DFT results

low-density amorphous InGaZnO$_4$ (5.53 g/cm³), O atom (neighbours In at 2.13 Å (which has 5 O), In at 2.17 Å (3 O), In at 2.24 Å (5 O), In at 2.62 Å (6 O); 2.59 Å from the defect) at an O vacancy holding one H (charge 0; as H on metal; the missing O was bonded to 2 In and 1 Zn; nearest metals Zn at 1.9 Å, In at 2.2 Å, In at 2.2 Å, In at 3.2 Å and Zn at 3.2 Å) by HSE06 on r²SCAN geometries (remark: a learned potential made the glass; it may ionize in a larger cell; this form is never the stable one in HSE06) -> integrated s spin density within the atom's PAW sphere 0.006 electrons, p-electron spin moment of the atom within its PAW sphere 0.053 electrons